{"formula": "gaseous SiH3(NsBu2)", "case": "name: (di-sec-butylamino)silane (DSBAS)", "xc": "ωB97X-D3(BJ)", "zero point energy (ZPE) [eV]": 7.611}